Computed values

An O atom (of a hydroxyl; neighbours Ga at 2.00 Å (which has 6 O), In at 2.17 Å (4 O); H at 0.970 Å; 0.97 Å from the defect) at interstitial H (charge -1; as a hydroxyl; nearest metals In at 2.6 Å, Ga at 2.6 Å, Ga at 2.8 Å, In at 2.8 Å and In at 3.1 Å) in amorphous 10:1:1 indium-gallium-zinc oxide was studied in LAK ΔSCF on r2SCAN geometries (remark: a learned potential made the glass; it may ionize in a larger cell; metals trap two of the electrons, and in HSE06 such forms are almost never as stable as charge +1; includes a lasting rearrangement of the glass; without the cell's charged background, about 0.2 eV higher per unit of positive charge), where its O 1s core-level shift (CLS) from the mean O binding energy in the pristine film equals 1.93 eV.
Within RPBE on PBEsol geometries, Sc on Rh's site at the 1/2⟨110⟩ edge dislocation in Rh (space group Fm-3m, #225) (slip vector 1/2⟨110⟩ on (111), line sense along ⟨112⟩, one defect per 9.3 Å of dislocation length) (remark: the same calculation in r2SCAN missed its lab check in other metals) is found to have a defect–dislocation binding energy, positive for attraction of 0.59 eV.
the gas-phase dissociation HfCl(OMe)2 → Hf(OMe)2 + Cl was studied in ωB97M-V//ωB97X-D3(BJ) (remark: not checked against measurements), where its 0 K bond dissociation energy equals 5.01 eV.
Within RPBE ΔSCF on r2SCAN+rVV10 geometries, an F atom (bonded to Ti of the surface; one of 4 alike) of reacted SF6 (split into F2S (with no bond to the surface) and 4 × F (on Ti)) on clean (100)-oriented TiN surface (areal coverage of 0.86 per square nanometer) (remark: its lab check passed, but had no case like this; other products may be lower) is found to have a binding energy of the F 1s photoemission line (zero at the Fermi level, calibrated using one measured line) of 683.67 eV.
Within optB88-vdW//rev-vdW-DF2, the reaction cyclo[CCCHCHCH]* → CHCHCHCC* on Al-terminated θ-CuAl2(001) (remark: the same calculation in rev-vdW-DF2 missed its lab check; the surface itself rearranges) is found to have an activation energy (Ea) relative to the adsorbed reactant state of 1.60 eV.
a shorted capacitor of polar (Pca21) Hf0.5Zr0.5O2 (111) between Ru(0001) electrodes (6 cation planes thick, ordered alloy, hcp Ru strained to fit the film, abrupt single-domain model, polarization counted from cubic fluorite, with 1/2 O removed and 1/2 N added for each outermost cation at its top interface, polarized toward the top interface) was studied in RPBE on r2SCAN+rVV10 geometries (remark: not checked against measurements), where its out-of-plane internal field E_int in the film (positive if parallel to the polarization) equals -0.9 MV/cm.
A Sr substitutional on Hf (SrHf) in monoclinic HfO2 (spin magnetic moments of 1 and 0 μB in charge states -1 and -2, respectively) was studied in DD-r2SCAN (remark: one charge is never the lowest (negative U); from an extrapolated curve; such values missed their lab check), where its ΔE_rel at q = -1, initial geometry q = -2 equals 1.37 eV and its mean number of phonons emitted (Huang–Rhys factor) on relaxing in charge state -1 from the charge -2 geometry equals 42.
Within DD-PBE0, interstitial oxygen in amorphous indium gallium oxide (In:Ga = 3:1) (site of a peroxide dumbbell at defect charge 0, one O lying 2.07 Å from Ga and 2.25 and 2.61 Å from two In, its partner 2.05 and 2.19 Å from two In) (remark: a learned potential made the glass; not checked against measurements, and a related check on crystals missed; one site in one model) is found to have a (2-/0) transition level below the conduction band of 0.83 eV and a (2-/0) transition level above the valence band of 2.18 eV.
A free-standing 3.07 nm thick (111) film of CoSi2 (space group Fm-3m, #225) (30 atomic layers, Si termination top and bottom, bulk-truncated d12(Si–Co) = 0.77 Å, ordered N adatoms (8.2 nm⁻²) on the top face only) was studied in DFT (r2SCAN) (remark: the adsorbed layer is unstable against desorbing as molecules), where its density of states at the Fermi energy per conductor atom equals 0.368 states/(eV atom).
Within r2SCAN-D4//ωB97X-D3(BJ), gaseous GeFBr (name: bromofluorogermylene) (remark: this method's mean absolute error is over its lab check's limit) is found to have a vertical ionization energy of 10.43 eV.
a 5-atom In cluster on a free monolayer of MoS2, with one top S in 16 missing (lowest form found, unreacted with the surface) was studied in DFT (PBEsol) (remark: the same calculation in r2SCAN+rVV10 missed its lab check), where its binding energy per atom relative to free atoms (positive = bound) equals 2.33 eV.
H2S on the (101) surface of α-cristobalite SiO2 carrying 4.9 Si–CH3 groups per nm² (molecularly adsorbed at 0.61 per nm²) was studied in r2SCAN+rVV10, where its Bader net charge on the adsorbed molecule or its fragments equals 0.00 e and its vacuum energy level shift on adsorption equals 0.20 eV.
aqueous [Mg(C2H4O7P2)(H2O)4]²⁻ (octahedral, singlet, ligand bound by 2 phosphoryl O, protonated at alcohol O; ligand, in any protonation state: 1-hydroxyethane-1,1-diphosphonate) was studied in ωB97M-V/SMD//B3LYP-D4 with no outer waters, where its IAO charge on Mg equals 1.64 e, its intrinsic atomic orbital charge on the 1-hydroxyethane-1,1-diphosphonate ligand equals -3.59 e, its average intrinsic atomic orbital (IAO) charge per coordinated water molecule equals -0.01 e and its maximum hydrogen IAO charge equals 0.430 e.
An O atom (neighbours Ga at 1.88 Å (which has 4 O), Ga at 2.02 Å (5 O), In at 2.15 Å (6 O), In at 2.40 Å (6 O); 2.6 Å from the defect) at an O vacancy (charge +2; the missing O was bonded to 2 Ga and 1 Zn; nearest metals Zn at 2.0 Å, Ga at 2.2 Å, Ga at 2.3 Å, Ga at 2.5 Å and Ga at 3.3 Å) in amorphous 2:1:1 indium-gallium-zinc oxide was studied in DFT (r2SCAN) (remark: not checked against measurements; a learned potential made the glass; without the cell's charged background, about 0.2 eV higher per unit of positive charge; with the core hole its sign may differ), where its O 1s binding energy shift in the initial-state approximation, relative to the O mean in the pristine film equals 0.59 eV and its O 1s binding energy shift in the initial-state approximation, relative to the same atom without the defect equals 0.86 eV.
A neutral Ir vacancy (VIr) in Ir (space group Fm-3m, #225) was studied in DFT (r2SCAN) (remark: not checked against measurements), where its formation energy E_f equals 1.66 eV.
Within PBE0-D3(BJ) on r2SCAN+rVV10 geometries, the reaction Si-N + CH3OH → Si-OCH3 + H-N of one molecule with one Si-N bond in hydrogenated amorphous silicon carbonitride (SiCN:H) with 39% H (modelled as Si36N22C28H54) (mean over 3 typical bonds) (remark: barely checked against measurements; the glass is a bond-switching model; probably about 0.2 eV too low, to judge by coupled cluster on molecules; at some sites the attacked bond doesn't fully break) is found to have a barrier height ΔE‡ relative to the infinitely separated molecule and glass of 1.90 eV and a barrier to reaction from the molecule's energetically most favourable state beside the bond of 2.44 eV.
Within hybrid DFT (HSE06), the H-Cl pair (H_i–Cl_O) in corundum (Al2O3) (charge +1, spin 1/2, about C1 symmetry, nucleus: O with 4 Al at 1.86 to 1.98 Å and 1 H at 2.03 Å, 2.03 Å from the atom with the most spin) (remark: this charge is never the stable one) is found to have an isotropic part of the ¹⁷O hyperfine tensor of -34.4 MHz, a ¹⁷O anisotropic hfi parameter (A∥ − a)/2 of -9.23 MHz, an electric quadrupole interaction constant eQV_zz/h of O-17 of 2.21 MHz, an electric field gradient asymmetry parameter of 0.49, a local spin population from Voronoi analysis of 0.050 electrons and a PAW-sphere s spin population of the atom of 0.004 electrons.
Within r2SCAN ΔSCF on r2SCAN+rVV10 geometries, a surface Zr atom (bonded to 5 O; 0.9 Å below the surface's top heavy atom; one of 4 alike) of clean m-ZrO2(001) (remark: its lab check passed, but had no case like this; the surface is metastable, as it has a lower form; its calibration, in a metal, may not carry over; less sure for a transition metal in a compound) is found to have a Zr 3d5/2 XPS binding energy on the vacuum scale with single-line experimental calibration of 187.20 eV.
Within LAK on r2SCAN geometries, a Zn atom (neighbours O at 1.95, 1.98, 2.08 and 2.18 Å; H at 1.73 Å; nearest metal Zn at 3.06 Å; 1.73 Å from the defect) at interstitial H (charge 0; as H on metal; nearest metals Zn at 1.7 Å, Zn at 2.0 Å, Zn at 3.0 Å, Zn at 3.2 Å and In at 3.3 Å) in amorphous In-Ga-Zn oxide (In:Ga:Zn = 1:1:4) (remark: a learned potential made the glass; the structure isn't a minimum in HSE06; the isotropic part lacks core polarization; this form is never the stable one in HSE06) is found to have an a_iso(⁶⁷Zn) of -71.2 MHz, a smallest-magnitude principal component of the zinc-67 hyperfine interaction of -52.0 MHz, an intermediate-magnitude ⁶⁷Zn A-tensor principal component of -68.9 MHz and a zinc-67 principal hyperfine parameter A of largest magnitude of -92.7 MHz.
Within DFT (r2SCAN), an O vacancy capturing one H in amorphous In-Zn-O (In:Zn = 1:1) (charge -1, H coordinated by Zn at 1.67 Å and In at 1.91 Å, nearest-neighbour O of H at 2.51 Å) (remark: a learned potential made the glass; this method's wavenumbers just missed their lab check) is found to have a maximum harmonic vibrational wavenumber of H of 1384 cm⁻¹ and a Bader charge of the hydrogen atom of -0.41 e.
[B(OH)3](aq) + C2H2O4(aq) = [B(C2O4)(OH)(H2O)](aq) + H2O (ligand, in any protonation state: oxalate) was studied in ωB97M-V/SMD//B3LYP-D4 with 12 explicit outer waters plus a DLPNO-CCSD(T) correction found without them (remark: not checked against measurements, and ωB97M-V/SMD's mean absolute error on binding constants is 1.8 log units; a species often fell apart among outer waters), where its log Keq at 25 °C equals 1.3.
the aqueous species GeCl(H2O)2⁺ (trigonal pyramid, spin singlet) was studied in ωB97M-V/SMD//B3LYP-D4 with no outer waters, where its IAO charge on Ge equals 0.89 e, its net charge on the Cl ligand from IAO population analysis equals -0.40 e, its average intrinsic atomic orbital (IAO) charge per coordinated water molecule equals 0.26 e and its maximum hydrogen IAO charge equals 0.456 e.
the gas-phase dissociative ionization e⁻ + HCOOMe → OCH3⁺ (rearranged) + HCO + 2 e⁻ (parent molecule: methyl formate) was studied in CCSD(T)//ωB97X-D3(BJ), where its 0 K thermochemical threshold energy equals 11.39 eV.
gaseous GaMe2(OiPr) (name: isopropoxodimethylgallium) was studied in ωB97X-D3(BJ), where its ZPE equals 4.641 eV.
Al on Sc's site in Al2Sc (space group Fd-3m) was studied in r2SCAN + dilute-defect thermodynamics with r2SCAN vibrations (remark: not checked against measurements), where its lg cd at thermal equilibrium, 400 °C, stoichiometric material, cd per lattice site equals -10.8, its log10 of the equilibrium defect concentration per lattice site at 400 °C with 0.2 at.% excess Al equals -2.7 and its log10 of the equilibrium defect concentration per lattice site at 400 °C with 0.2 at.% excess Sc equals -19.0.
Within RPBE//rev-vdW-DF2, atomic Ru adsorbed on Al-terminated RuAl(100) precovered with 9.3 Al per nm² (1.07 nm² cell) (remark: the same calculation in rev-vdW-DF2 missed its lab check on clean surfaces) is found to have a formation energy with respect to Ru(s) of -0.46 eV and an adsorption energy relative to that on the clean surface (positive = destabilized) of -1.57 eV.
zinc blende GaN with Yb on 25% of the cation sites (stress-free, one quasi-random Ga36Yb12N48 cell) was studied in r2SCAN+rVV10 (remark: not checked against measurements), where its E − Ewz equals 69.3 meV per formula unit.
the orthorhombic antipolar polymorph of Hf0.5Zr0.5O2 with Pbca symmetry (-3% biaxial strain relative to the polar phase's (001) plane, lowest-energy orientation for this phase, one Hf16Zr16O64 SQS cell) was studied in HSE06 on r2SCAN+rVV10 geometries (remark: not checked against measurements), where its energy relative to the polar orthorhombic Pca2_1 film equals -90.5 meV per formula unit.
Within HSE06 ΔSCF on r2SCAN geometries, an O atom (neighbours Zn at 1.89 Å (which has 4 O), Zn at 1.94 Å (4 O), Zn at 2.12 Å (5 O), In at 2.14 Å (5 O)) in amorphous phase of InGaZnO4 (270 K/ps quench) (defect-free, melt-quenched sample 4) (remark: not checked against measurements; a learned potential made the glass) is found to have an O 1s core-level shift (CLS) from the mean O binding energy in the pristine film of -0.38 eV.
Within HSE06 on r2SCAN geometries, the 30° Shockley partial in GaP (space group F-43m, #216) (Burgers vector 1/6⟨112⟩, line along ⟨110⟩, glide plane (111), core structure: glide set, with its core atoms paired along the line, dipole array with cores 19 Å apart) (remark: not checked against measurements) is found to have a total energy per unit length of dislocation line, E_core + Eel + ESF, Ga/P core average of 0.440 eV/Å.
wurtzite Al0.67Sc0.33N with 12.5% Ca on the cation sublattice compensated by V_N on 4.17% of N sites (relaxed lattice parameters and positions (zero stress), one Al26Sc16Ca6N46 SQS, no configurational averaging) was studied in r2SCAN+rVV10, where its mean Al charge state from Bader partitioning, positive for electron loss equals 2.48 e, its mean Sc charge state from Bader partitioning, positive for electron loss equals 1.88 e, its mean Ca charge state from Bader partitioning, positive for electron loss equals 1.43 e and its mean N charge state from Bader partitioning, positive for electron loss equals -2.24 e.
Within DFT (r2SCAN), bulk SnO2 (P42/mnm) in which H substitutes for 2.08 mol% of the O (dopant density 1.1×10²¹ cm⁻³) (periodically repeated neutral dopants, lattice constants fixed at the undoped r2SCAN values, no SOC) (remark: not checked against measurements; the Fermi level is uncertain) is found to have an EF − E_CBM of 0.924 eV.